- SrPd4Bi2, film with its surfaces parallel to the (001) planes, ~11 Å thick, indexed on the ordered crystal's axes, outermost Bi replaced by Sn: DFT-PBEsol mean distance to the nearest neighbour 2.774 Å, height between the outermost atoms 8.894 Å, distance from a replaced site to the nearest atom of the rest of the film 2.641 Å
- Zn3SSe2 (Cm), Te substituting for Se (site 1 of 4), 1 in 12: optB88-vdW (remark: doubtful: it includes the strain energy of another functional's geometry) substitution energy 0.8 eV
- RhCr3S6 (R-3, no. 148), substitutional Zn on the Cr site (Zn_Cr) (site 2 of 2), site fraction 1/9: DFT-PBEsol density of states within about 0.4 eV of the Fermi level 0.470 states/eV per atom, spin polarisation near the Fermi level 20.77 %, net spin moment of the cell 5.89 μB, largest spin moment on one atom 2.423 μB
- Rb4Au2O (C2/m): DFT-HSE06 shortest distance between two atoms 2.685 Å
- Ta2WSe2Te4 (P3m1, no. 156), neutral Ta-site vacancy (V_Ta) (site 1 of 2), 36 atoms per supercell: HSE03 (remark: doubtful: the cells may differ in a second way, such as a distortion that only some of them made, so their differences needn't come from the stated change) density of states within about 0.4 eV of the Fermi level 0.332 states/eV per atom
- Ti2VMo5N4 (Pmm2), neutral Ti vacancy (site 1 of 2), 24-atom cell, from the pure elements: PET-MAD-S 1.6 (machine-learned potential) defect formation energy 3.8 eV
- Ba2Sc2Sb2P (I4/mmm, no. 139), (1 0 0) facet, d_slab = 7.4 Å: DFT-HSE06 calculated band gap 0.0 eV
- Ti2PdZn (I4/mmm, no. 139): DFT-r2SCAN lattice constant a 3.896 Å, lattice constant c 8.051 Å, density 7.272 g/cm³, mean distance to the nearest neighbour 2.755 Å, shortest distance between two atoms 2.755 Å
- NbTi2Si3C6 (P3m1, no. 156), substitutional Sc on the Ti site (Sc_Ti) (site 1 of 2), site fraction 1/6: r2SCAN+rVV10 substitution energy 0.3 eV
- In5Ga2AlN8 (P3m1), Cd substituting for In (site 1 of 5), 1 in 20: DFT-r2SCAN lattice constant a 3.389 Å, lattice constant c 22.30 Å, mean distance from the doped site to its 4 nearest neighbours 2.202 Å, change in volume per atom -0.004 %
- hafnium trisulphide (P21/m, no. 11), substitutional In on the S site (In_S) (site 3 of 3), site fraction 1/24: r2SCAN+D3(BJ) (remark: doubtful) net spin moment of the cell 0.333 μB, largest spin moment on one atom 0.059 μB
- In6NPAs4 (C2), neutral As vacancy (site 2 of 4), 36-atom cell: BEEF-vdW calculated gap between filled and empty levels 0.000 eV
- MoAl4 (I4/m, no. 87), (1 0 0) facet, d_slab = 9.8 Å: r2SCAN+SOC calculated band gap 0.0 eV
- platinum, film with its surfaces parallel to the (10-10) planes, approximately 10 Å thick: WC density of states within about 0.2 eV of the Fermi level 1.314 states/eV per atom
- TiPtSi2 (Pmn21, no. 31), (0 1 0) facet, d_slab = 16.7 Å: BEEF-vdW density of states within about 0.2 eV of the Fermi level 0.600 states/eV per atom
- Pd4BiAs3 (Imm2), (010) surface, 12.0 Å film: DFT-r2SCAN surface energy 1.0 J/m²
- La2AgIn3 (P3m1, no. 156): DFT-HSE06 (remark: doubtful: it includes the strain energy of another functional's geometry) energy of formation -0.6 eV per atom
- Nb3Al2C (P4132, no. 213), (0 0 1) facet, d_slab = 7.1 Å: MVS calculated band gap 0.0 eV
- Co3Pt3Ni (R3m, no. 160), (11-20) facet, d_slab = 6.6 Å: DFT-PBEsol density of states within about 0.2 eV of the Fermi level 1.276 states/eV per atom, spin polarisation near the Fermi level -51.79 %, largest spin moment on one atom 2.077 μB
- Hf6TiC7 (R-3m, no. 166), neutral interstitial C (C_i), 42 atoms per supercell, pure elements as reference: r2SCAN-L (remark: doubtful: it includes the strain energy of another functional's geometry) defect formation energy 2.9 eV
- Ba2SnBi2 (Immm, no. 71): SevenNet-0 (machine-learned potential) lowest optical phonon at the zone centre (negative if imaginary) 41.72 cm⁻¹
- Cd5S3Se2 (Cm, no. 8), (0 1 0) facet, d_slab = 6.3 Å: HSE06@PBE calculated smallest direct gap 2.467 eV
- gold: MACE-MPA-0 (machine-learned potential) longitudinal speed of sound in a polycrystal 2.985 km/s, transverse speed of sound in a polycrystal 1.038 km/s, elastic Debye temperature 133.8 K [lab value: longitudinal speed of sound = 3240 m/s, or 3.24 km/s (293 K, hard drawn), transverse speed of sound = 1.2 km/s (approximate), Debye temperature = 175 K (from electrical resistivity)]
- InGa3N2As2 (Pm, no. 6): OFR2 density of states within about 0.4 eV of the Fermi level 0.096 states/eV per atom